formula & case & theory & remark & result \\
\hline
α-cristobalite SiO2(101) with 4.9 single silanols per nm² & Al atom (in C2H6AlO; bonded to O and C, and to 2 O of the surface) of the adsorbed product of the step O-AlMe2* + N2O → O-AlMe(OMe)* + N2 (earlier: AlMe3 monomer binds at O-H and loses Me as CH4), coverage 0.61 per nm² & HSE06 ΔSCF on r2SCAN+rVV10 geometries & not checked against measurements; the product may have lower forms & core-level shift (CLS) of Al 2p3/2 relative to aluminum coordinated to 3 C in the free AlMe3 molecule 0.23 eV \\
bare, unpassivated (0001) surface of the α polymorph of Al2O3 & surface Al atom (bonded to 3 O, and to F of the adsorbate; 0.2 Å above the adsorbate-free surface's top heavy atom) beside intact adsorbed CH3F, coverage 0.73 per nm² & PBEsol ΔSCF on r2SCAN+rVV10 geometries & its lab check passed, but had no case like this & ΔBE(Al 2p3/2) vs. the substrate peak 0.33 eV \\
F/AlN(0001) at θ = 0.75 F per surface Al & surface Al atom (bonded to F and 2 N, and to F of the adsorbate; 1.8 Å below the adsorbate-free surface's top heavy atom) beside reacted CF2 (split into C (on Al and N) and 2 × F (on Al)), coverage 1.00 per nm² & r2SCAN ΔSCF on r2SCAN+rVV10 geometries & its lab check passed, but had no case like this; the slab has an unscreened polarization field; the slab's own field lowers the top's lines by roughly 0.55 eV against the substrate's; other products may be lower & ΔBE(Al 2p3/2) vs. the substrate peak 0.77 eV; Al 2p3/2 initial-state shift vs. the substrate line 0.14 eV \\
bare Al(111) & Al atom (in C2H6Al; bonded to 2 C, and to 2 Al of the surface) of the adsorbed product of the step AlHMe2 → AlMe2* + H*, coverage 0.91 per nm² & PBEsol ΔSCF on r2SCAN+rVV10 geometries & not checked against measurements; the product may have lower forms & core-level Al 2p3/2 binding-energy shift (relative to Al bonded to H and 2 C in gaseous AlHMe2, after adding the adsorbate-free surface's work function) -3.26 eV \\